compound	space group	case	method	remark	formation energy E$_{f}$ [eV]
trigonal ZrCo$_{3}$Ni$_{3}$Ge$_{6}$	P31m, No. 157	v$_{\mathrm{Co}}$ (q = 0) center, 39-site supercell, all Δμ = 0 relative to the elemental phases	LDA	doubtful: it includes the strain energy of another functional's geometry	1.04
tetragonal Hf$_{2}$FeIr	P4/mmm, No. 123	v$_{\mathrm{Fe}}$ (q = 0) center, 32-site supercell, all Δμ = 0 relative to the elemental phases	r2SCAN	-	0.83
tetragonal ordered LaIr$_{2}$Sb$_{0.5}$As$_{1.5}$	P$\bar{4}$m2, No. 115	v$_{\mathrm{Ir}}$ (q = 0) center (site 2 of 3), 30-site supercell, all Δμ = 0 relative to the elemental phases	PBEsol	-	0.50
trigonal ordered Ba$_{0.5}$Ca$_{0.5}$AuAs	P$\bar{3}$m1, No. 164	Ca$_{\mathrm{Ba}}$ (q = 0) center, 24-site supercell, all Δμ = 0 relative to the elemental phases	MACE-MPA-0 (machine-learned potential)	-	0.45
Mo3SnS5Se3	P3m1	neutral S vacancy (site 4 of 5), 36-atom cell, from the pure elements	LDA	doubtful: it includes the strain energy of another functional's geometry	-0.86
NiC2N2S2	C2/m	neutral N vacancy, 42-atom cell, from the pure elements	r2SCAN	doubtful: it includes the strain energy of another functional's geometry	2.48
rhombohedral MgLa$_{2}$VO$_{6}$	R$\bar{3}$, No. 148	neutral vanadium-on-La antisite, 30-site supercell, all Δμ = 0 relative to the elemental phases	PBEsol	-	4.78
monoclinic BaAu$_{8}$Cu$_{4}$	C2/m, No. 12	Au$_{\mathrm{Cu}}$ (q = 0) center, 26-site supercell, all Δμ = 0 relative to the elemental phases	PET-MAD-S 1.6 (machine-learned potential)	-	-0.09
hexagonal CaLaPt$_{4}$Sn$_{2}$	P$\bar{6}$m2, No. 187	v$_{\mathrm{La}}$ (q = 0) center, 32-site supercell, all Δμ = 0 relative to the elemental phases	HSE06	doubtful: it includes the strain energy of another functional's geometry	4.55
Ge2BiGaTe5	R3m	neutral Ge vacancy (site 2 of 2), 36-atom cell, from the pure elements	rVV10	doubtful	0.90
SnZrGe2O7	C2	neutral O vacancy (site 3 of 4), 33-atom cell, from the pure elements	SevenNet-0 (machine-learned potential)	-	3.43
tetragonal CaCoCuGe$_{2}$	I$\bar{4}$m2, No. 119	Ge$_{\mathrm{Co}}$ (q = 0) center, 25-site supercell, all Δμ = 0 relative to the elemental phases	PBEsol	-	0.30
cubic NbWCrMn	F$\bar{4}$3m, No. 216	v$_{\mathrm{Mn}}$ (q = 0) center, 32-site supercell, all Δμ = 0 relative to the elemental phases	SOGGA	-	2.53
orthorhombic K$_{2}$CuBr$_{3}$	Pnma, No. 62	K$_{\mathrm{i}}$ (q = 0) center, 48-site supercell, all Δμ = 0 relative to the elemental phases	SevenNet-0 (machine-learned potential)	-	-0.59
triclinic Mo$_{2}$RuTe$_{4}$	P1, No. 1	v$_{\mathrm{Ru}}$ (q = 0) center (site 2 of 2), 28-site supercell, all Δμ = 0 relative to the elemental phases	r2SCAN	-	2.44
Ag3SiTe4	Pmn21	neutral Te vacancy (site 2 of 3), 32-atom cell, from the pure elements	HSE06	doubtful: it includes the strain energy of another functional's geometry	0.74